First-principles data

With r2SCAN + transition-state theory with r2SCAN vibrations, we obtain for ZrSi2 [Cmcm] (stoichiometric crystal) (remark: this method missed its lab check on diffusion in compounds; a lower path may exist) a Arrhenius activation energy at 300 °C of the net-transport (not tracer) diffusivity of Si (along a) of 2.47 eV, a log10 of the net-transport (not tracer) diffusivity of Si in cm²/s at 100 °C (along a) of -34.1, a log10 of the net-transport (not tracer) diffusivity of Si in cm²/s at 300 °C (along a) of -22.5, a log10 of the net-transport (not tracer) diffusivity of Si in cm²/s at 400 °C (along a) of -19.2, a prefactor of the net-transport (not tracer) diffusivity of Si (along a) of 0.2 cm²/s and an activation volume of the net-transport (not tracer) diffusivity of Si (along a) of 0.88 atomic volumes.
With PBEsol + transition-state theory with r2SCAN vibrations, we obtain for RhSi [P213] (0.2 at.% excess Rh) (remark: the same calculation in r2SCAN missed its lab check on diffusion in compounds; a lower path may exist) a Arrhenius activation energy at 300 °C of the net-transport (not tracer) diffusivity of Si of 1.14 eV, a log10 of the net-transport (not tracer) diffusivity of Si in cm²/s at 100 °C of -18.3, a log10 of the net-transport (not tracer) diffusivity of Si in cm²/s at 300 °C of -12.9 and a log10 of the net-transport (not tracer) diffusivity of Si in cm²/s at 400 °C of -11.4.
Calculations on ScSi [Cmcm] (0.2 at.% excess Si) with PBEsol + transition-state theory with r2SCAN vibrations (remark: the same calculation in r2SCAN missed its lab check on diffusion in compounds; a lower path may exist) yield a Arrhenius activation energy at 300 °C of the net-transport (not tracer) diffusivity of Si (along b) of 2.74 eV, a log10 of the net-transport (not tracer) diffusivity of Si in cm²/s at 100 °C (along b) of -42.1, a log10 of the net-transport (not tracer) diffusivity of Si in cm²/s at 300 °C (along b) of -29.2 and a log10 of the net-transport (not tracer) diffusivity of Si in cm²/s at 400 °C (along b) of -25.6.
With r2SCAN + transition-state theory with r2SCAN vibrations, we obtain for YSi [Cmcm, orthorhombic] (off-stoichiometric, +0.2 at.% Y) (remark: this method missed its lab check on diffusion in compounds; a lower path may exist) a Arrhenius activation energy at 300 °C of the net-transport (not tracer) diffusivity of Si (along a) of 3.47 eV, a log10 of the net-transport (not tracer) diffusivity of Si in cm²/s at 100 °C (along a) of -49.0, a log10 of the net-transport (not tracer) diffusivity of Si in cm²/s at 300 °C (along a) of -32.6, a log10 of the net-transport (not tracer) diffusivity of Si in cm²/s at 400 °C (along a) of -28.1, a prefactor of the net-transport (not tracer) diffusivity of Si (along a) of 0.008 cm²/s and an activation volume of the net-transport (not tracer) diffusivity of Si (along a) of 0.96 atomic volumes.
Calculations on Ti5Si3 [P6_3/mcm, hexagonal] (off-stoichiometric, +0.2 at.% Si) with PBEsol + transition-state theory with r2SCAN vibrations (remark: the same calculation in r2SCAN missed its lab check on diffusion in compounds; a lower path may exist) yield a Arrhenius activation energy at 300 °C of the net-transport (not tracer) diffusivity of Si (along c) of 2.50 eV, a log10 of the net-transport (not tracer) diffusivity of Si in cm²/s at 100 °C (along c) of -36.0, a log10 of the net-transport (not tracer) diffusivity of Si in cm²/s at 300 °C (along c) of -24.3 and a log10 of the net-transport (not tracer) diffusivity of Si in cm²/s at 400 °C (along c) of -21.0.
Calculations on HfSi [Pnma, orthorhombic] (off-stoichiometric, +0.2 at.% Hf) with RPBE + transition-state theory with r2SCAN vibrations (remark: the same calculation in r2SCAN missed its lab check on diffusion in compounds; a lower path may exist) yield a Arrhenius activation energy at 300 °C of the net-transport (not tracer) diffusivity of Si (along b) of 0.88 eV, a log10 of the net-transport (not tracer) diffusivity of Si in cm²/s at 100 °C (along b) of -16.4, a log10 of the net-transport (not tracer) diffusivity of Si in cm²/s at 300 °C (along b) of -12.1 and a log10 of the net-transport (not tracer) diffusivity of Si in cm²/s at 400 °C (along b) of -10.9.
Calculations on IrSi [Pnma, orthorhombic] (off-stoichiometric, +0.2 at.% Ir) with PBEsol + transition-state theory with r2SCAN vibrations (remark: the same calculation in r2SCAN missed its lab check on diffusion in compounds; the perfect crystal would probably distort at 0 K; a lower path may exist; the crystal distorts easily, so it may depend on the cell; may not be converged with the cell's size) yield a Arrhenius activation energy at 300 °C of the net-transport (not tracer) diffusivity of Si (along c) of 2.25 eV, a log10 of the net-transport (not tracer) diffusivity of Si in cm²/s at 100 °C (along c) of -35.8, a log10 of the net-transport (not tracer) diffusivity of Si in cm²/s at 300 °C (along c) of -25.1 and a log10 of the net-transport (not tracer) diffusivity of Si in cm²/s at 400 °C (along c) of -22.2.
Calculations on CoSi [P2_13, cubic] (off-stoichiometric, +0.2 at.% Co) with r2SCAN + transition-state theory with r2SCAN vibrations (remark: this method missed its lab check on diffusion in compounds; a lower path may exist) yield a Arrhenius activation energy at 300 °C of the net-transport (not tracer) diffusivity of Si of 1.90 eV and an activation volume of the net-transport (not tracer) diffusivity of Si of 1.15 atomic volumes.
With r2SCAN + transition-state theory with r2SCAN vibrations, we obtain for LuSi [Cmcm, orthorhombic] (exactly stoichiometric) (remark: this method missed its lab check on diffusion in compounds; a lower path may exist) a Arrhenius activation energy at 300 °C of the net-transport (not tracer) diffusivity of Si (along c) of 2.97 eV, a log10 of the net-transport (not tracer) diffusivity of Si in cm²/s at 100 °C (along c) of -41.2, a log10 of the net-transport (not tracer) diffusivity of Si in cm²/s at 300 °C (along c) of -27.2, a log10 of the net-transport (not tracer) diffusivity of Si in cm²/s at 400 °C (along c) of -23.3, a prefactor of the net-transport (not tracer) diffusivity of Si (along c) of 0.08 cm²/s and an activation volume of the net-transport (not tracer) diffusivity of Si (along c) of 0.92 atomic volumes.
With PBEsol + transition-state theory with r2SCAN vibrations, we obtain for TiSi [Pnma, orthorhombic] (exactly stoichiometric) (remark: the same calculation in r2SCAN missed its lab check on diffusion in compounds; leaves out a mechanism that could be faster; a lower path may exist) a Arrhenius activation energy at 300 °C of the net-transport (not tracer) diffusivity of Si (along c) of 5.20 eV, a log10 of the net-transport (not tracer) diffusivity of Si in cm²/s at 100 °C (along c) of -69.9, a log10 of the net-transport (not tracer) diffusivity of Si in cm²/s at 300 °C (along c) of -45.4 and a log10 of the net-transport (not tracer) diffusivity of Si in cm²/s at 400 °C (along c) of -38.6.
Calculations on Ni2Si [Pnma, orthorhombic] (off-stoichiometric, +0.2 at.% Ni) with PBEsol + transition-state theory with r2SCAN vibrations (remark: the same calculation in r2SCAN missed its lab check on diffusion in compounds; a lower path may exist) yield a Arrhenius activation energy at 300 °C of the net-transport (not tracer) diffusivity of Si (along c) of 2.72 eV, a log10 of the net-transport (not tracer) diffusivity of Si in cm²/s at 100 °C (along c) of -39.4, a log10 of the net-transport (not tracer) diffusivity of Si in cm²/s at 300 °C (along c) of -26.6 and a log10 of the net-transport (not tracer) diffusivity of Si in cm²/s at 400 °C (along c) of -23.0.
With RPBE + transition-state theory with r2SCAN vibrations, we obtain for Pd2Si [P-62m, hexagonal] (exactly stoichiometric) (remark: the same calculation in r2SCAN missed its lab check on diffusion in compounds; the crystal distorts easily, so it may depend on the cell; a lower path may exist) a Arrhenius activation energy at 300 °C of the net-transport (not tracer) diffusivity of Si (along c) of 0.47 eV.